DFT (r2SCAN) gives BiCa4SbO (Cmcm) a mean distance from Bi to its 9 nearest neighbours of 3.323 Å.